First-principles data

Calculations on zinc phosphorus triselenide (space group R-3) (ion: Zn, by: vacancy, directions: 1) with HSE06 (on a learned potential's structures, which DFT didn't relax again where its forces were small, with any size correction from that potential's own relaxations, and in HSE06's lattice) yield a migration barrier for Zn by vacancies along the easiest path, by HSE06 of 0.19 eV.